Calculated properties

Within DFT (PBE), intermetallic Ga₃Li (space group Pm3̄m) (-2.4% biaxial strain in the (111) plane, other dimensions held) is found to have a lowest optical phonon at the zone centre (negative if imaginary) of 96.16 cm⁻¹. ordered Mg₀.₅Zn₀.₅O (space group R3̄m) (+1.2% biaxial strain in the (0001) plane) was studied in DFT (PBEsol), where its lowest optical phonon at the zone centre (negative if imaginary) equals 159.7 cm⁻¹, its mean electronic relative permittivity equals 4.077, its long-wavelength refractive index (mean over directions) equals 2.019 and its birefringence (extraordinary less ordinary index) equals -0.030. Within MACE-MPA-0 (machine-learned potential), ScInAl2O6 (space group R3) is found to have a lowest optical phonon at the zone centre (negative if imaginary) of 166.4 cm⁻¹. ordered Hf₀.₅Zr₀.₅C (space group R3̄m) (+1% biaxial strain in the (0001) plane) was studied in DFT (PBE), where its lowest optical phonon at the zone centre (negative if imaginary) equals 154.7 cm⁻¹.